Calculated properties

* C4H9NO2Se (space group P-1), -0.5% uniaxial strain along [010]: rVV10 (remark: doubtful) electron effective mass m* 2.20 m_e
* Rb3NbO4 (space group I-42m), +4.5% biaxial strain in the (100) plane, other dimensions held: HSE06 electron effective mass m* 0.61 m_e
* C8H2Cl4O4 (space group C2/m), at 6 GPa: r2SCAN+D3(BJ) (remark: doubtful) electron effective mass m* 1.99 m_e
* VFeAs2O8F2 (space group P-1): GAM (remark: doubtful) electron effective mass m* 2.54 m_e
* ZnPb2S2Se (space group Cmc21), on the lattice of Cd2ZnS2Se: PBEsol (remark: doubtful) electron effective mass m* 0.29 m_e
* Ni2PtPdHf4Si4 (space group Pm): AM05 electron effective mass m* 0.81 m_e
* Pb3STeSe (space group C2/m), +2.4% biaxial strain in the (100) plane, other dimensions held: r2SCAN+rVV10 electron effective mass m* 0.16 m_e
* MoW2S4Te2 (space group Cm), -1% uniaxial strain along [010]: r2SCAN+D3(BJ) electron effective mass m* 0.64 m_e